Simulation summary

SrAg (Pnma) was studied in DFT (r2SCAN) (remark: metallic, and in good metals electrons carry most of the heat), where its κ_e (Wiedemann–Franz, 300 K) equals 38 W/(m·K), its Pugh's ratio B/G equals 2.15, its longitudinal wave speed c_L equals 3.10 km s⁻¹, its sound velocity v_T (shear mode) equals 1.66 km s⁻¹, its mean acoustic wave velocity equals 1.86 km s⁻¹, its θ_D equals 175 K and its minimum lattice thermal conductivity equals 0.36 W/(m·K). descloizite (lead zinc vanadate hydroxide) was studied in r²SCAN shifted to the HSE06 gap, where its refractive index at 589 nm for light polarized along a equals 2.19, its refractive index n_b at 589 nm equals 2.21 and its refractive index n in the crystallographic c direction at λ = 589 nm equals 2.25. Within DFT (r2SCAN), Sc6GeAs2Te3 (C2/m) is found to have an enthalpy of formation of -1.41 eV/atom. CoB2S4O16 (P21/c) was studied in hybrid DFT (HSE06), where its computed E_g equals 5.09 eV. Within DFT (r2SCAN), NbMnCoIr (Pmmm) is found to have a plasma frequency ω_p of 4.51 eV, an RMS Fermi velocity of 5.07 ×10⁵ m/s, a ρ_0 × λ of 12.9 ×10⁻¹⁶ Ω m², a smallest intraband plasma frequency of 3.74 eV, a maximum plasma frequency of 5.06 eV and a product of bulk resistivity and mean free path (ρ_0λ) along the optimal axis of 10.5 ×10⁻¹⁶ Ω m². Zr4AlC2Bi (P-6m2) was studied in DFT (r2SCAN), where its density of states at the Fermi energy including spin-orbit interaction equals 0.28 per eV per atom. Within r²SCAN+U, AgV(SO4)2 (R-3) is found to have a m_h* (ab plane) of 4.2 m_e and a m_h* (∥ c) of 21 m_e. Within DFT (r2SCAN), LuAg5F8 (I-4) is found to have a 2p orbital population per F atom (occupied states) of 5.7 and an occupied F 2p band centre relative to the VBM of -3.86 eV. V9Se8 (P1) was studied in DFT (r2SCAN), where its total magnetic moment per atom equals 0.00 μB per atom. digenite (Cu9S5) was studied in DFT (r2SCAN), where its DOS at the Fermi level equals 0.33 per eV per atom. Within DFT (r2SCAN), MgVRhIr (P4mm) is found to have a reflectivity for light of wavelength 450 nm of 54 %, a reflectivity for light of wavelength 550 nm of 57 %, a reflectivity for light of wavelength 633 nm of 55 % and a reflectivity for light of wavelength 650 nm of 55 %. NaInWF6 (P-31c) was studied in r²SCAN+U, where its volume per atom equals 18.2 Å^3/atom.